Relaxed structures from a DFT study of As on N's site next to P on N's site in GaN (P63mc)

They can include metastable forms, forms that only their symmetry keeps from distorting, and reference structures, such as a clean host or a free molecule. Many lattices were held, and may come from another functional. Learned potentials proposed many of the starting structures, and made any amorphous part.

A supercell with the defect (1 As, 78 Ga, 76 N and 1 P atoms, charge +1, net moment 1 μB), relaxed in HSE06:
156
Lattice="11.1438 -2.7574 5.1846 -1.592 -8.2721 10.3692 6.3679 -5.5148 -10.3692" pbc="T T T"
N 7.953 -6.441 -8.425
Ga 6.352 -7.355 -7.799
N 9.56 -7.368 -5.875
N 6.357 -7.343 -5.855
N 12.749 -7.355 -5.821
N 4.744 -4.597 -5.847
Ga 7.966 -6.467 -5.273
Ga 6.384 -9.16 -5.19
Ga 9.56 -9.184 -5.184
Ga 11.139 -6.46 -5.247
Ga 4.78 -6.427 -5.194
N 7.967 -6.481 -3.333
N 11.129 -6.47 -3.307
N 6.322 -3.647 -3.328
N 6.373 -9.187 -3.236
N 9.552 -9.202 -3.237
N 12.734 -9.192 -3.229
N 15.908 -9.193 -3.243
N 4.787 -6.429 -3.234
N 3.174 -3.676 -3.228
Ga 7.969 -4.582 -2.995
Ga 4.782 -10.094 -2.594
Ga 7.959 -10.111 -2.598
Ga 11.146 -10.116 -2.6
Ga 14.325 -10.113 -2.596
Ga 9.546 -7.364 -2.608
Ga 12.713 -7.355 -2.593
Ga 15.893 -7.359 -2.609
Ga 6.381 -7.348 -2.606
Ga 4.78 -4.59 -2.614
As 8.06 -4.622 -0.705
P 11.059 -4.616 -0.68
N 6.345 -12.876 -0.62
N 7.93 -10.152 -0.644
N 4.751 -10.134 -0.645
N 11.167 -10.145 -0.648
N 14.349 -10.119 -0.645
N 9.55 -7.529 -0.645
N 6.34 -7.42 -0.645
N 12.746 -7.411 -0.634
N 3.192 -7.349 -0.639
N 4.74 -4.591 -0.648
N 3.177 -1.843 -0.626
Ga 7.936 -11.967 0.002
Ga 11.143 -11.956 -0.008
Ga 4.765 -11.949 0.029
Ga 14.34 -11.941 -0.006
Ga 9.554 -9.321 -0.006
Ga 6.333 -9.244 -0.011
Ga 12.763 -9.241 -0.003
Ga 4.787 -6.438 0.006
Ga 14.308 -6.435 0.001
Ga 3.142 -3.682 0.005
Ga 1.576 -0.928 -0.002
Ga 7.972 -6.749 0.126
Ga 11.117 -6.702 0.109
Ga 6.152 -3.526 0.106
N 9.553 -14.707 1.943
N 11.148 -11.95 1.943
N 14.336 -11.945 1.947
N 3.179 -9.186 1.948
N 6.357 -9.194 1.936
N 9.557 -9.213 1.943
N 3.18 -3.687 1.947
N 7.952 -11.953 1.954
N 4.761 -11.946 1.968
N 12.747 -9.203 1.951
N 7.961 -6.493 2.038
N 11.134 -6.484 2.028
N 1.595 -6.431 1.956
N 4.78 -6.433 1.958
N 6.333 -3.66 2.011
N 9.554 -3.611 2.147
Ga 6.352 -12.877 2.566
Ga 9.557 -12.869 2.563
Ga 12.743 -12.854 2.581
Ga 4.767 -10.103 2.578
Ga 7.952 -10.101 2.559
Ga 11.152 -10.113 2.582
Ga 14.342 -10.11 2.593
Ga 3.182 -7.351 2.59
Ga 6.341 -7.376 2.631
Ga 12.752 -7.378 2.618
Ga 1.586 -4.594 2.592
Ga 4.75 -4.608 2.624
Ga 7.936 -4.616 2.607
Ga 11.164 -4.617 2.616
Ga 3.182 -1.848 2.557
Ga 6.371 -1.815 2.616
Ga 9.551 -7.402 2.666
N 6.352 -12.869 4.518
N 9.57 -12.873 4.511
N 12.748 -12.868 4.526
N 1.632 -10.1 4.548
N 4.789 -10.09 4.521
N 7.964 -10.066 4.494
N 11.149 -10.095 4.527
N 3.191 -7.343 4.545
N 1.603 -4.567 4.542
N 14.311 -15.606 4.618
N 6.357 -7.357 4.57
N 9.546 -7.365 4.592
N 12.724 -7.365 4.558
N 4.775 -4.599 4.563
N 7.947 -4.61 4.554
N 11.139 -4.611 4.559
Ga 7.966 -11.907 5.026
Ga 4.733 -11.929 5.099
Ga 11.172 -11.93 5.121
Ga 12.716 -14.686 5.214
Ga 14.326 -11.944 5.181
Ga 3.223 -9.177 5.186
Ga 6.376 -9.193 5.186
Ga 9.557 -9.201 5.195
Ga 12.742 -9.198 5.19
Ga 1.628 -6.386 5.186
Ga 4.777 -6.432 5.199
Ga 7.951 -6.441 5.199
Ga 11.137 -6.444 5.197
Ga 6.368 -3.679 5.191
Ga 9.539 -3.685 5.177
N 7.967 -11.877 6.941
N 11.178 -11.923 7.062
N 3.185 -9.186 7.138
N 6.368 -9.194 7.141
N 9.558 -9.193 7.147
N 1.589 -6.432 7.138
N 4.772 -6.439 7.143
N 7.957 -6.437 7.146
N 11.144 -6.437 7.139
N 12.709 -14.693 7.157
Ga 9.538 -12.852 7.452
Ga 12.728 -12.855 7.772
Ga 1.612 -10.119 7.798
Ga 4.776 -10.11 7.762
Ga 7.964 -10.107 7.761
Ga 11.15 -10.109 7.771
Ga 6.366 -7.351 7.774
Ga 0 -7.331 7.809
Ga 3.18 -7.348 7.775
Ga 9.553 -7.349 7.773
N 4.739 -10.042 9.725
N 11.182 -10.048 9.733
N 7.974 -9.919 9.725
N 3.166 -7.333 9.727
N 6.365 -7.319 9.725
N 9.578 -7.304 9.724
Ga 3.147 -9.147 10.366
Ga 6.333 -9.119 10.373
Ga 9.606 -9.101 10.377
Ga 11.329 -11.82 10.463
Ga 8.007 -11.527 10.68
N 6.369 -9.184 12.327
N 9.553 -9.183 12.334
N 11.17 -11.933 12.38
Ga 7.957 -10.025 13.076
